[r2SCAN+U] Ca2Co3O8 (R-3m) (remark: the magnetic order is undecided): maximum magnetic moment on an individual atom = 0.95 μ_B, saturation magnetization = 0.24 T, energy of the lowest non-ferromagnetic order relative to the ferromagnetic state = 0.0 meV per magnetic atom
[DFT-r2SCAN] AlMg2SrN3 (Pbca): ρ_calc = 3.70 g/cc, cohesive energy of the solid = 4.39 eV per atom
[DFT-r2SCAN] PdBa (P6_3/mmc): ρ_calc = 6.50 g/cc, formation energy with respect to competing phases = -20 meV per atom, cohesive energy of the solid = 3.66 eV per atom, total DOS at the Fermi energy = 0.23 per eV per atom
[r2SCAN+U] MoV2TiO10 (Pmn2_1): magnetic moment per atom = 0.00 Bohr magnetons per atom
[DFT-r2SCAN] Cs6K6Ge8Ta6Si4O45 (P1): ρ_calc = 4.94 g/cc, formation energy with respect to competing phases = 47 meV per atom, cohesive energy of the solid = 5.59 eV per atom
[r2SCAN+rVV10] AlLaN2 (Pmmn), without spin polarization: ρ_calc = 6.14 g/cc, cohesive energy of the solid = 5.96 eV per atom
[a fit to the RPA's screening (on r2SCAN's bands)] Ag2KSbS4 (I-42m): screening wave vector = 1.22 Å⁻¹
[DFT-r2SCAN] Cu2NiTh (R-3m), (10-14) facet, without spin polarization: specific surface energy = 1.51 J m-2
[band alignment in G0W0 (on r2SCAN's bands)] Sr3CaO4 (Pm-3m), (100) surface (remark: from the mean of two faces 0.6 eV apart): G0W0 ionization potential of the most stable surface = 5.31 eV, EA (G0W0) = -0.48 eV
[DFT-r2SCAN] Be4ScC2N (R3m): E_form = -0.71 eV per atom
[r2SCAN+rVV10] Sc4GeTe3 (Cmmm): E_form = -1.29 eV per atom
[HSE06+D3] Cd4HgPd4Rh (R3m): calculated band gap = 0.00 eV
[r2SCAN+U] WCuBa2O6 (I4/mmm): maximum magnetic moment on an individual atom = 0.73 μ_B, saturation magnetization = 0.00 T, energy of the lowest non-ferromagnetic order relative to the ferromagnetic state = -21 meV per magnetic atom
[DFT-r2SCAN] Gd2Th2UO10 (Immm): G = 77 GPa, E = 205 GPa
[DFT-HSE06] Be2MgN2 (P-3m1): calculated minimum vertical gap between the valence and conduction bands = 6.56 eV
[DFT-HSE06] TaRhSr2O6 (P2_1/c): calculated band gap = 3.12 eV
[DFT-r2SCAN] Pd7Co (I4/mmm): E_form = -0.01 eV per atom
[DFT-r2SCAN] CuSm2LiO2Se2 (P-4m2) (remark: 4f moments left out): magnetic moment per atom = 0.00 Bohr magnetons per atom
[DFT-r2SCAN] ZnBeSe2 (Pna21): E_form = -0.88 eV per atom
[r2SCAN+rVV10] MgZnHfS4 (P4122): E_form = -1.51 eV per atom
[r2SCAN+rVV10] PdK8I6 (Fm-3m), (511) facet: specific surface energy = 0.21 J m-2
[DFT-r2SCAN] Cu2Ba2Te (R-3m): magnetic moment per atom = 0.00 Bohr magnetons per atom
[r2SCAN+U+rVV10] CuN2O6 (R-3): maximum magnetic moment on an individual atom = 0.69 μ_B, saturation magnetization = 0.10 T, energy of the lowest non-ferromagnetic order relative to the ferromagnetic state = 1 meV per magnetic atom
[DFT-r2SCAN] SnGa2Ir2 (P-4c2): E_form = -0.37 eV per atom
[DFT-r2SCAN] MnFe3N (Pm-3m), (100) surface, slab: large: nitrogen adsorption energy calculated with the r²SCAN functional = -1.30 eV, oxygen adsorption energy calculated with the r²SCAN functional = -1.37 eV, difference in adsorption energies (N minus O) at the r²SCAN level = 0.07 eV
[r2SCAN+rVV10] AlGaCuLiS4 (P222_1), (120) facet: specific surface energy = 0.79 J m-2
[DFT-r2SCAN] Ru4ZrHfSi2 (P4/mmm): E_form = -0.82 eV per atom
[DFT-r2SCAN] Li3Pr2B3O9 (P2_1/c): compression modulus = 108 GPa
[DFT-r2SCAN] Ti2MoN3 (R-3m), (01-18) surface: E_vac − EF = 3.32 eV
[DFT-r2SCAN] VCr2BO6 (Pnma), (121) facet: specific surface energy = 1.67 J m-2
[HSEsol] PdCd7Ag16Si8Se24S8 (Cm): E_form = -0.45 eV per atom
[r2SCAN+rVV10] LaSr3SbTe3 (P4/mmm): ρ_calc = 5.18 g/cc, formation energy with respect to competing phases = 68 meV per atom, cohesive energy of the solid = 4.39 eV per atom